Calculated properties

formula & symmetry & functional & result \\
\hline
Ir1 Rh2 Zn1 & Cm & DFT (r2SCAN) & average atomic basin volume of rhodium from Bader analysis 14.3 Å³; average atomic basin volume of iridium from Bader analysis 16.0 Å³; average atomic basin volume of zinc from Bader analysis 10.4 Å³ \\
La3NiGe3 & C2/m & DFT (r2SCAN) & average atomic basin volume of lanthanum from Bader analysis 24.6 Å³; average atomic basin volume of nickel from Bader analysis 17.2 Å³; average atomic basin volume of germanium from Bader analysis 26.1 Å³ \\
Ga5 N1 Sr6 & R-3c & DFT (r2SCAN) & average atomic basin volume of strontium from Bader analysis 22.2 Å³; average atomic basin volume of gallium from Bader analysis 35.3 Å³; average atomic basin volume of nitrogen from Bader analysis 21.6 Å³ \\
La3 N1 Se1 Te1 & P2_1/m & r2SCAN+rVV10 & average atomic basin volume of lanthanum from Bader analysis 27.4 Å³; average atomic basin volume of nitrogen from Bader analysis 16.7 Å³; average atomic basin volume of tellurium from Bader analysis 47.5 Å³; average atomic basin volume of selenium from Bader analysis 36.0 Å³ \\